An O atom (neighbours In at 2.13 Å (which has 4 O), In at 2.13 Å (5 O), Zn at 2.17 Å (4 O), In at 2.27 Å (5 O); 2.28 Å from the defect) at an O vacancy (charge +2; the missing O was bonded to 3 In and 1 Ga; nearest metals In at 2.4 Å, In at 2.6 Å, Ga at 2.7 Å, In at 3.0 Å and Zn at 3.6 Å) in low-density amorphous structure of InGaZnO4 at 4.75 grams per cubic centimetre (broadened by 1 eV, energy scale aligned to the experimental peak of ZnO) was studied in r2SCAN with a full core hole (remark: not checked against measurements; a learned potential made the glass; the structure isn't a minimum in HSE06; includes a lasting rearrangement of the glass), where its O K-edge σ_abs at peak 1 of 3 equals 1.12 Mb, its σ_abs at O K-edge peak 2 of 3 equals 0.71 Mb and its maximum cross-section of the 3rd of 3 peaks in the O K-edge absorption spectrum equals 0.58 Mb.